Ta at the Σ7 symmetric tilt GB with (321) boundary plane and [1̄11] rotation axis in fcc Rh, area per solute atom of 0.81 nm² | DFT (PBEsol) (remark: the same calculation in r2SCAN missed its lab check) | solute segregation energy to the lowest-energy site from a substitutional site in bulk Rh (negative if bound) -0.12 eV